Calculated properties

| Formula | Space group | System | Method | Remark | Result |
|---|---|---|---|---|---|
| rhombohedral La₂CoNiO₆ | R-3 | - | AM05 | doubtful | cell volume per atom 11.0 Å³ per atom |
| tetragonal CaLaIr₂Sn₂ | P4mm | - | PET-MAD-S 1.6 (machine-learned potential) | - | cell volume per atom 24.0 Å³ per atom |
| KAgC2 | P4/mmm | -0.75% biaxial strain in the (110) plane | r2SCAN | - | calculated band gap Eg 2.50 eV |
| rhombohedral zirconium(IV) telluride | R-3m | at 1.5 GPa | HSEsol | - | mean density of states in a window of roughly ±0.2 eV centred on EF 0.186 states/eV per atom; mean magnitude of the group velocity on the Fermi surface 5.273 10⁵ m/s |
| Y2AlInO6 | Cm | - | PBEsol | - | incompressibility 164 GPa |
| trigonal SrCdZn₂Si₂ | P-3m1 | - | PET-OMat-S (machine-learned potential) | - | stiffness matrix element C44 10.44 GPa; νH 0.380; polycrystalline longitudinal sound velocity 3.784 km/s; S-wave velocity of the polycrystalline material 1.663 km/s; θD from elastic constants 202.8 K |
| orthorhombic ZrV₂Mo₃ | Cmmm | - | PBEsol | - | incompressibility 202 GPa |
| orthorhombic PbZn₃SSe₃ | Pmm2 | - | PET-OMat-S (machine-learned potential) | without LO-TO splitting | highest-frequency Γ mode without LO–TO splitting 269 cm⁻¹ |
| Ba3GaO | Pm-3m | - | PBEsol | - | cell volume per atom 30.6 Å³ per atom |
| monoclinic nickel thioindate | C2/m | - | LDA | - | magnetic moment per atom 0.00 μB/atom |
| orthorhombic Fe₂BC | Amm2 | - | r2SCAN+rVV10 | - | magnetic moment per atom 1.29 μB/atom |
| orthorhombic Sn₂Ge₅C | Cmm2 | +0.8% biaxial strain in the (100) plane | PET-OMat-S (machine-learned potential) | - | cell volume per atom 23.5 Å³ per atom |